{"compound": "Mg2STe", "space_group": "R3m", "method": "r2SCAN", "lowest optical phonon at the zone centre (negative if imaginary) [cm⁻¹]": 31.44, "mean electronic relative permittivity": 4.495, "long-wavelength refractive index (mean over directions)": 2.120, "birefringence (extraordinary less ordinary index)": -0.021}
{"compound": "GeSiC2", "space_group": "R3m", "system": "+0.5% uniaxial strain along [0001]", "method": "PBEsol", "lowest optical phonon at the zone centre (negative if imaginary) [cm⁻¹]": 164.8, "mean lattice thermal conductivity at 300 K [W/(m K)]": 184.8, "lattice thermal conductivity across the c axis at 300 K [W/(m K)]": 211.6, "lattice thermal conductivity along the c axis at 300 K [W/(m K)]": 131.1, "mean lattice thermal conductivity at 300 K with a single isotope of each element [W/(m K)]": 235.7}